DFT results

Task: estimate the r²SCAN + SOC result for holes in AgInGeTe4 [I-4] (remark: The undoped crystal's own electrons and holes change the coefficient by 10 μV/K or more up to 10¹⁸ per cm³ at 900 K, and the second set's often at heavier doping and lower temperature too. Those values hang on the gap, and on giving electrons and holes the same relaxation time. r2SCAN usually makes a gap too narrow. HSE06 gives these bands a gap of 1.10 eV).
Answer: absolute Seebeck coefficient S(T = 300 K) at doping level N = 1e+18 cm⁻³ 431 μV K⁻¹, absolute Seebeck coefficient S(T = 300 K) at doping level N = 1e+19 cm⁻³ 250 μV K⁻¹, absolute Seebeck coefficient S(T = 300 K) at doping level N = 1e+20 cm⁻³ 107 μV K⁻¹ and absolute Seebeck coefficient S(T = 300 K) at doping level N = 1e+21 cm⁻³ 38 μV K⁻¹

Task: estimate the r²SCAN result for Fe3AlC [R-3m, rhombohedral].
Answer: average vibrational frequency of the iron atoms 219 cm-1, average vibrational frequency of the aluminum atoms 243 cm-1 and average vibrational frequency of the carbon atoms 668 cm-1

Task: estimate the r²SCAN+U result for cobalt(III) phosphate (CoPO4) [Pnma, orthorhombic].
Answer: rms vibrational amplitude of cobalt along a single axis at T = 298 K 0.073 Å, rms vibrational amplitude of phosphorus along a single axis at T = 298 K 0.067 Å and rms vibrational amplitude of oxygen along a single axis at T = 298 K 0.084 Å

Q: What does r²SCAN+U give for 3R-silver iron oxide?
A: The largest phonon frequency in the Brillouin zone is 665 cm-1, the average phonon wavenumber is 306 cm-1, the Debye temperature from the mean phonon frequency is 587 K, the largest phonon DOS gap is 7 cm-1, the zero-point energy correction is 56.9 meV atom⁻¹ and the specific heat cv at 298 K is 0.413 J/(g K).